{"formula": "amorphous InGaZnO4 with a surface OH density of 6.9 nm⁻²", "case": "reaction O-H* + Zr(NEtMe)4 → O-Zr(NEtMe)3* + HNEtMe (first ligand exchange), slab area 1.16 nm² per cell", "xc": "HSE06-D3(BJ)//r²SCAN+rVV10", "remark": "one patch of a glass that a learned potential made", "theoretical gap between the highest occupied and lowest unoccupied levels of the unreacted thin slab (surface states included) [eV]": 3.00, "vacuum-aligned highest occupied eigenvalue of the initial slab [eV]": -6.68, "lowest unoccupied energy level of the starting slab with respect to vacuum [eV]": -3.68}
{"formula": "gaseous GeF3(OH)", "case": "name: trifluoro(hydroxy)germane", "xc": "binary-encounter-Bethe (BEB) theory on Hartree-Fock orbitals with an ωB97M-V threshold", "remark": "this method missed its lab check", "peak electron-impact TICS [Å²]": 6.62}
{"formula": "(110) face of bare copper", "case": "ordered monolayer of the thiol C12H26S (R-SH → RS* + ½ H2, R = dodecyl), 4.46 molecules/nm², 2 per cell", "xc": "rev-vdW-DF2", "remark": "this kind of calculation missed its lab check; without the metal adatoms that real thiolates bind; such tilts were far too large", "average chain tilt angle with respect to the surface normal [deg]": 42.5}
{"formula": "tetragonal (P42/nmc) ZrO2 with Ho on 18.8% of the cation sites and compensating vacancies on 4.69% of the O sites", "case": "stress-free, one quasi-random Zr26Ho6O61 cell", "xc": "r²SCAN+rVV10", "remark": "not checked against measurements; nearer to cubic than to tetragonal", "smallest pseudocubic lattice constant [Å]": 5.140, "bpc (apc ≤ bpc ≤ cpc) [Å]": 5.143, "longest pseudocubic lattice parameter [Å]": 5.146}
{"formula": "Σ3 (111)[1-10] symmetric tilt CSL boundary in CsCl-type NiAl with Ni substituted by Sn", "case": "one impurity atom per 0.57 nm²", "xc": "DFT (PBEsol)", "remark": "not checked against measurements; the fracture surfaces are metastable", "change in Griffith work of interfacial separation per solute atom (Rice-Wang, negative if embrittling), solute at the energetically preferred site on either fracture surface [eV]": -2.86}
{"formula": "F on O's site in amorphous In-Zn oxide (In:Zn = 1:5)", "case": "at an O site originally bonded to Zn at 1.93 Å, Zn at 1.99 Å, Zn at 2.04 Å, Zn at 2.07 Å", "xc": "DFT (r2SCAN)", "remark": "a learned potential made the glass; not checked against measurements; one site in one model", "O vacancy filling energy relative to ½F2 (q = +2 empty, q = +1 filled, EF at the CBM, negative if exothermic) [eV]": -4.47}
{"formula": "oxidation by H2O2 in water of the Si-C bond of SiF3-CH2SiH3, a molecular model of SiC or SiCO", "case": "stepwise oxidation mechanism, 3 additional explicit waters, etchant concentration 1 mol/L", "xc": "r²SCAN-D4/SMD//B3LYP-D4", "remark": "this method missed its lab check", "Gibbs energy of activation at 25 °C taken as the largest increase from the reactants or any preceding minimum [kJ mol⁻¹]": 74.1, "log₁₀(k_TST/s⁻¹) per bond (25 °C, [etchant] = 1 M)": -0.2}
{"formula": "aminated m-HfO2(001) with 3.8 bridging NH2/nm² and 3.8 bridging OH/nm²", "case": "F atom (bonded to 2 Hf of the surface) of reacted HF (split into F (on Hf) and H (on N)), θ = 0.95 nm⁻²", "xc": "r²SCAN ΔSCF on r²SCAN+rVV10 geometries", "remark": "its lab check passed, but had no case like this; the surface is metastable, as it has a lower form; other products may be lower", "binding energy Eb of the fluorine 1s level with respect to the vacuum level of the surface without adsorbates (calibrated to one measured line) [eV]": 689.32}
{"formula": "GaEt3 adsorbed on Si(110), with one H on each top Si atom", "case": "coverage 0.80 per nm², intact", "xc": "r²SCAN+rVV10", "nearest nonbonded approach of adsorbate Ga to surface H [Å]": 2.41}
{"formula": "3C-silicon carbide", "case": "substitutional Ni impurity at the Si site (Ni(Si)), 3C polytype, charge 0, spin 1, about Cs symmetry, nucleus: Si with 4 C at 1.88 to 1.90 Å, 3.09 Å from the atom with the most spin", "xc": "PBEsol on HSE06 geometries", "remark": "the isotropic part lacks core polarization", "isotropic ²⁹Si hyperfine parameter A_iso [MHz]": -3.75, "b(²⁹Si) (A∥ = a + 2b) [MHz]": 0.27}
{"formula": "gaseous InH3(NHMe2)", "case": "name: (dimethylamine)trihydridoindium", "xc": "binary-encounter-Bethe (BEB) theory on G0W0 levels//ωB97X-D3(BJ)", "remark": "not checked against measurements", "total ionisation cross section σ_ion for 10 eV electrons [Å²]": 0.110, "total ionisation cross section σ_ion for 12 eV electrons [Å²]": 1.00, "total ionisation cross section σ_ion for 15 eV electrons [Å²]": 2.50, "total ionisation cross section σ_ion for 20 eV electrons [Å²]": 5.54, "total ionisation cross section σ_ion for 30 eV electrons [Å²]": 9.97, "total ionisation cross section σ_ion for 50 eV electrons [Å²]": 13.6}
{"formula": "aqueous species VF5(H2O)⁻", "case": "spin-1/2 octahedral complex", "xc": "ωB97M-V/SMD//B3LYP-D4 with no outer waters", "IAO charge on V [e]": 1.72, "mean IAO charge of the coordinated fluorine atoms [e]": -0.57, "net charge of the inner-sphere water molecule in the intrinsic atomic orbital basis [e]": 0.15, "max q_IAO(H) [e]": 0.436, "net spin population (α − β) on V": 0.95}
{"formula": "ZrSiO4", "sg": "I41/amd", "case": "Ca migration by the interstitial mechanism, path: the lowest for long-range travel along one line, charge +2", "xc": "hybrid DFT (HSE06)", "remark": "not checked against measurements", "lowest eigenvalue of the saddle-point elastic dipole tensor relative to the orientation-averaged ground state (positive for lattice expansion) [eV]": -2.9, "second-largest eigenvalue of the migration dipole tensor P_sad − ⟨Pgs⟩, ground state averaged over its orientations, positive sign for dilation [eV]": -1.0, "largest principal value of the saddle-point elastic dipole tensor relative to the orientationally averaged ground-state dipole tensor (positive for lattice expansion) [eV]": 1.6}
{"formula": "silicon nitride", "sg": "P63/m, hexagonal", "case": "(11-21) cleavage, β-Si3N4 prototype", "xc": "DFT (r2SCAN)", "remark": "this method missed its lab check; a lower structure may be missing; may depend on the slab's thickness; leaves out plastic flow and lattice trapping", "mode I critical stress intensity factor from the Griffith criterion, minimized over crack-front directions [MPa m^0.5]": 1.45, "Griffith fracture toughness K_Ic (max. over crack front orientations) [MPa m^0.5]": 1.54}
{"formula": "rock-salt Al0.75Sc0.25N co-doped with 8.33 at.% Mg and 8.33 at.% Hf (cation basis)", "case": "relaxed lattice parameters and positions (zero stress), one Al28Sc12Hf4Mg4N48 SQS, no configurational averaging", "xc": "DFT (PBEsol)", "remark": "the same calculation in r2SCAN+rVV10 missed its lab check", "relative energy (wurtzite phase = 0) [meV per formula unit]": -17.2}
{"formula": "α-cristobalite SiO2(101) with 4.9 single silanols per nm²", "case": "band of the Si-O stretch of O bonded to Al and Si (mixed with the Al-O stretch of O bonded to Al and Si; one mode per cell) at the reacting site after the step Al-O-H* + HfCl4 → Al-O-HfCl3* + HCl (earlier: AlMe3 monomer binds at O-H and loses Me as CH4, then H2O replaces the grafted group's Me with OH, releasing CH4 (twice)), 1.6 nm² cell", "xc": "rev-vdW-DF2", "remark": "not checked against measurements; the product may have lower forms", "surface-normal component of the infrared intensity per cell [km/mol]": 140}
{"formula": "wurtzite AlN with Ga on 16.7% of the cation sites and Gd on 16.7% of the cation sites", "case": "stress-free, one quasi-random Al32Ga8Gd8N48 cell, lowest unconstrained path found for polarization reversal in 48 formula units", "xc": "HSE06 on r²SCAN+rVV10 geometries", "remark": "not checked against measurements", "barrier height for polarization switching [meV per formula unit]": 63.0}
{"formula": "C_O defect near the interface between amorphous SiO2 and the amorphous InGaZnO4 beneath it", "case": "depth in a-InGaZnO4 = 2.5 Å, relative to interface 2", "xc": "TASK", "remark": "one site in one model; one charge is only metastable; the glass itself may hold the carrier; includes a wider rearrangement of the stack; its depth differs with its charge; the same calculation in HSE06 missed its lab check", "trap energy ET − EV for the +2/+1 transition, with respect to the a-InGaZnO4 valence band [eV]": 3.46}
{"formula": "amorphous In-Ga-Zn oxide (In:Ga:Zn = 10:1:1)", "case": "O atom (bonded to 4 In at 2.12 to 2.30 Å) (the higher in coupling of 2 such), defect-free, quenched sample 7", "xc": "r²SCAN with semicore states", "remark": "such values missed their lab check; a learned potential made the glass", "electric quadrupole coupling constant C_Q of the O-17 nucleus [MHz]": 1.40}
{"formula": "C-type yttrium oxide", "case": "F-Ca pair (F(O)–Ca(Y)), ground-state configuration in each charge state", "xc": "HSEsol", "remark": "the supercell may bias an open shell's anisotropy; not checked against measurements", "biaxial strain coefficient of the defect formation energy ((001) plane, tensile positive), lowest value over all orientations, charge state +1, Fermi energy at the valence-band edge [meV/%]": -58, "largest (most positive) strain derivative of the formation energy among defect orientations, (001) biaxial tension, charge state +1, Fermi level at the valence band maximum [meV/%]": -18, "minimum ∂E_form/∂ε over orientations, uniaxial tension along [110] with lateral relaxation, charge state +1, Fermi level at Ev [meV/%]": -26, "upper limit over orientations of the formation energy vs. tensile strain slope, uniaxial stress along [110], charge +1, Fermi energy at the valence band edge [meV/%]": -5}
{"formula": "the gas-phase protolysis Si(CH3)3(N(CH3)2) + HBr → SiBr(CH3)3 + HN(CH3)2", "xc": "r²SCAN-D4//ωB97X-D3(BJ)", "remark": "the same calculation in ωB97M-V missed its lab check on activation energies", "relative enthalpy ΔH of the singlet TS in step 2 of 2 at 298 K (separated reactants as zero) [kJ mol⁻¹]": 0.9}
{"formula": "decomposition of COOH* to CO* + OH* on D0₂₃-structured (I4/mmm) ZrAl3(110) with Al termination", "xc": "optB88-vdW//rev-vdW-DF2", "remark": "the same calculation in rev-vdW-DF2 missed its lab check", "transition-state energy relative to the adsorbed reactant [eV]": 0.84}
{"formula": "Ru(0001), with a quarter layer of O in hcp hollows (2×2)", "case": "gain peak (mostly the antisymmetric deformation of CH3 bonded to Pt) in the infrared difference spectrum (after less before, reacting groups only, field normal to the surface, 20 cm-1 line width) of the step Pt(MeCp)Me3 → Pt(MeCp)Me2* + Me*, 1.0 nm² cell", "xc": "r²SCAN+rVV10", "remark": "such values missed their lab check in r2SCAN+rVV10; the product may have lower forms", "harmonic vibrational wavenumber ν̃ [cm^-1]": 1444}
{"formula": "MgZnO2 (Pmc2₁) containing 6.6×10²⁰ cm⁻³ Mo dopants on Mg sites (Mo occupancy of 3.12% of the Mg sites)", "case": "ordered alloy, periodic array of neutral dopants, at the undoped r2SCAN lattice, site symmetry 1, no spin-orbit coupling", "xc": "TASK on r²SCAN geometries", "remark": "not checked against measurements; another form is close in energy, and other methods may prefer it; dopant states pin the Fermi level, so the carrier count is an estimate", "doping-induced shift of the lowest sublevel of the split conduction band edge (majority spin) [eV]": -0.523, "lowest majority-spin CBM sublevel spectral weight [%]": 16, "doping-induced conduction band edge shift ΔEc for the second split level from the bottom (majority spin) [eV]": -0.029, "SW of the second-lowest conduction-band-edge sublevel, majority spin [%]": 81}
{"formula": "[Cu(H2O2)(O2)(H2O)4]+ in water", "case": "octahedral, triplet, ligand bound by 1 O and 1 OH, protonated at O and coordinated O; ligand, in any protonation state: peroxide", "xc": "B3LYP-D4/C-PCM with no outer waters", "remark": "a ligand is largely a radical, so the oxidation state is only formal", "O–H distance for the bond involving the most positive hydrogen atom [Å]": 0.976, "vibrational zero-point energy [kJ mol⁻¹]": 344.0, "coordination number of the Cu center": 6}
{"formula": "amorphous indium gallium zinc oxide with an atomic ratio of In:Ga:Zn = 3:2:1", "case": "Ga atom (with a share of the trapped electrons; neighbours O at 1.90, 1.92 and 2.12 Å; nearest metal Zn at 2.34 Å; 1.74 Å from the defect) at an O vacancy (charge 0; the missing O was bonded to 1 In, 1 Ga and 2 Zn; nearest metals Ga at 1.7 Å, Zn at 2.0 Å, In at 2.4 Å, Zn at 2.5 Å and Ga at 3.2 Å)", "xc": "HSE06 on r²SCAN geometries", "remark": "such values missed their lab check; a learned potential made the glass", "nuclear quadrupole coupling constant C_Q of ⁷¹Ga [MHz]": 31.3, "asymmetry parameter η of the electric field gradient tensor": 0.52}
{"formula": "aqueous cleavage of the Si-C bond of SiF3-C2H5 (a cluster model of a low-k film, as made or after a plasma) by F⁻", "case": "explicit solvation by 3 further H2O, 1 mol dm⁻³ etchant, associative mechanism as an alternative to the lowest route found", "xc": "DLPNO-CCSD(T)/CBS//B3LYP-D4 plus ωB97M-V/SMD solvation", "remark": "this method missed its lab check", "Gibbs energy of activation at 25 °C taken as the largest increase from the reactants or any preceding minimum [kJ mol⁻¹]": 150.1}
{"formula": "bare (10-10) surface of AlN", "case": "ordered monolayer of the phosphonic acid C12H11O3P (R-PO(OH)2 → RPO3H* + H*, R = biphenyl-4-yl, H* on a surface anion)", "xc": "r²SCAN+rVV10 on rev-vdW-DF2 geometries", "remark": "this kind of calculation missed its lab check; at one density or more, protons moved, so the layer isn't quite the equation's product; at one density or more, the molecules pull a cation off the surface, and may etch it", "most favourable monolayer density in terms of energy per molecule (of 2.59, 3.24 and 4.32) [molecules/nm²]": 3.24}
{"formula": "polar orthorhombic (space group No. 29) Hf0.5Zr0.5O2 co-substituted with Al (6.25% of cation sites) and Ti (3.12% of cation sites) plus compensating O-site vacancies (1.56% of O sites)", "case": "relaxed lattice parameters and positions (zero stress), one Zr15Hf14Al2TiO63 SQS, no configurational averaging", "xc": "DFT (LDA)", "remark": "not checked against measurements", "cell length a [Å]": 5.182, "lattice parameter b [Å]": 4.966, "c-axis lattice parameter [Å]": 5.001}
{"formula": "XeF2 on bare tetragonal rutile TiO2(110)", "case": "undissociated, 0.87 molecules/nm²", "xc": "rev-vdW-DF2//r²SCAN+rVV10", "remark": "not checked against measurements; depends on the slab's thickness; at best metastable, as a reacted form is lower in r2SCAN+rVV10", "electronic adsorption energy ΔE_ads, exothermic negative [eV]": -0.76}
{"formula": "amorphous indium gallium zinc oxide with an atomic ratio of In:Ga:Zn = 1:1:2", "case": "Zn atom (neighbours O at 1.90, 1.95 and 1.96 Å; H at 1.71 Å; nearest metal Ga at 2.85 Å; 1.71 Å from the defect) at interstitial H (charge -1; as H on metal; nearest metals Zn at 1.7 Å, Ga at 1.7 Å, Zn at 2.6 Å, Ga at 3.2 Å and In at 3.3 Å)", "xc": "DFT (r2SCAN)", "remark": "not checked against measurements; a learned potential made the glass; usually not the lowest form at this charge; includes a lasting rearrangement of the glass; without the cell's charged background, about 0.2 eV higher per unit of positive charge; with the core hole its sign may differ", "initial-state Zn 1s binding energy relative to the average for zinc in the defect-free film [eV]": 0.24, "Zn 1s binding energy shift without final-state effects, relative to the same atom in the absence of the defect [eV]": 0.53}
{"formula": "amorphous Ga-Zn oxide (Ga:Zn = 1:1)", "case": "O atom (bonded to 1 Ga and 2 Zn; 3.61 Å from the defect) at interstitial H (charge -1; as a hydroxyl; nearest metals Zn at 2.4 Å, Zn at 2.5 Å, Ga at 2.6 Å, Ga at 2.7 Å and Zn at 2.7 Å)", "xc": "DFT (r2SCAN)", "remark": "not checked against measurements; a learned potential made the glass; metals trap two of the electrons; includes a lasting rearrangement of the glass; without the cell's charged background, about 0.2 eV higher per unit of positive charge; with the core hole its sign may differ", "initial-state O 1s binding energy relative to the average for oxygen in the defect-free film [eV]": -0.63, "O 1s binding energy shift without final-state effects, relative to the same atom in the absence of the defect [eV]": -0.16}